| Crystal | Case | Functional | Closest argon–zirconium distance, charge state +4 [Å] | Closest argon–oxygen distance, charge state +2 [Å] | Closest argon–oxygen distance, charge state 0 [Å] | Closest argon–oxygen distance, charge state -1 [Å] |
|---|---|---|---|---|---|---|
| t-ZrO$_{2}$ | Ar interstitial | HSE06 hybrid DFT | 2.44 | 2.36 | 2.41 | 2.41 |